Calculated properties

mBJ run on Al5As3Sb2 (space group C2, monoclinic), Te substitutional on Sb (Te_Sb), 1-in-6 replacement finished: calculated widest gap near the Fermi level = 1.923 eV, calculated gap between filled and empty levels = 0.000 eV
r²SCAN+rVV10 run on TaGeC2 (space group P63mc, hexagonal) finished: density of states within about 0.2 eV of the Fermi level = 0.297 states/eV per atom
r²SCAN+D4 run on lithium metasilicate (Li2SiO3) (space group Cmc21, orthorhombic) finished: calculated smallest direct gap = 6.397 eV
DFT-PBEsol run on Mg2Zn2SSeTe2 (space group Pm, monoclinic) finished: hole mass (harmonic mean over directions) = 0.393 m_e, energy of mixing from Mg4SSeTe2 and Zn4SSeTe2 in the Pm structure = 26.73 meV/atom
DFT-PBEsol run on GaP (space group R-3m), neutral F interstitial, 28-atom cell, P-rich finished: formation energy = -1.92 eV
r²SCAN+rVV10 run on titanium tin selenide (TiSnSe4) (space group P-3m1, trigonal), Sb substitutional on Se (Sb_Se) (next to 3 Ti), 1-in-16 replacement (remark: doubtful: it includes the strain energy of another functional's geometry) finished: substitution energy = 2.06 eV
SevenNet-l3i5 (machine-learned potential) run on Ti4SnGeO12 (space group C222, orthorhombic) (remark: doubtful: the cell and its end members may not have kept one structure) finished: energy of mixing from Ti2SnO6 and Ti2GeO6 in the C222 structure = 3.307 meV/atom
PW91 run on Rb2ClBr (space group P4/mmm, tetragonal), (1 1 0) surface plane, thickness t = 8.7 Å finished: electron affinity = 1.68 eV
DFT-PBEsol run on Y6Sc6In3Si2N13 (space group P1), far pair finished: interaction energy of the pair (negative for attraction) = -0.833 eV
DFT-PBEsol run on Ta5NbC3N3 (space group Amm2, orthorhombic) finished: volume = 11.6 Å³ per atom
rev-vdW-DF2 run on Mo2SeTe3 (space group Pmm2), Br substituting for Te (site 1 of 3), 1 in 12 finished: lattice constant a = 3.457 Å, lattice constant b = 13.94 Å, lattice constant c = 5.981 Å, mean distance from the doped site to its 3 nearest neighbours = 2.612 Å, change in volume per atom = -0.689 %
WC run on φ-AgIn2 (space group I4/mcm), (101) surface, 4.5 Å film (remark: doubtful) finished: density of states within about 0.2 eV of the Fermi level = 0.565 states/eV per atom
DFT-PBE run on Mo6C5 (space group C2/m), (110) surface, 4.4 Å film finished: surface energy = 2.16 J/m²
DFT-r2SCAN run on S-phase MgCuAl2, (0 0 1) surface plane, thickness t = 10.6 Å (remark: doubtful: it includes the strain energy of another functional's geometry) finished: surface energy = 1.55 J/m²
SevenNet-l3i5 (machine-learned potential) run on tantalum niobium oxide (TaNbO5) (space group Pmn21, orthorhombic), (1 0 0) surface plane, thickness t = 5.8 Å finished: surface energy = 0.66 J/m²
DFT-PBE run on In3AlGa2P2As4 (space group C222, orthorhombic) finished: mean distance from Al to its 4 nearest neighbours = 2.495 Å